First-principles data

Compound & Space group & Case & Method & Remark & Result \\
\hline
3C-SiC & F-43m & vacant carbon site adjacent to substitutional boron on the carbon site, 3C polytype, charge 0, spin 1/2, about Cs symmetry, nucleus: C with 4 Si at 1.87 to 1.88 Å, 1.87 Å from the atom with the most spin, mean of 2 alike & DD-PBE0 on HSE06 geometries & - & carbon-13 contact hyperfine coupling 17.8 MHz; b(¹³C) (where A∥ = a + 2b) 3.44 MHz; site spin magnetisation (Voronoi-cell integration) 0.035 electrons \\
C & Fd-3m & silicon–vacancy pair, charge -1, spin 1/2, about C2h symmetry, nucleus: C with 3 C at 1.52 to 1.56 Å and 1 Si at 1.95 Å, 2.68 Å from the atom with the most spin, mean of 2 alike & r2SCAN on HSE06 geometries & in a test radical the isotropic part was over 25% off the all-electron value & carbon-13 contact hyperfine coupling -7.86 MHz; b(¹³C) (where A∥ = a + 2b) -0.47 MHz \\